{"compound": "InSe (indium monoselenide)", "space_group": "Pnnm, No. 58", "method": "HSE06 with spin-orbit coupling", "theoretical energy band gap [eV]": 1.16, "measured": "InSe (γ, R3m): band gap 1.25 eV (single crystal, 298 K, PL peak energy, exfoliated multilayer flake about 20 nm thick, photoluminescence)"}